First-principles data

Q: What does r²SCAN give for triclinic Hg3CdBeTe5 in P1, No. 1?
A: The ΔHf is -0.31 eV/atom.